CuPt-ordered InP<sub>0.5</sub>As<sub>0.5</sub>, +0.5% uniaxial strain parallel to [0001] | DFT (PBEsol) | softest optical mode frequency at q = 0 (negative if unstable): 46.88 1/cm
SnCdSb<sub>2</sub> (space group I-42d) | PET-MAD-S 1.6 (machine-learned potential) | atomic volume: 35 Å³/atom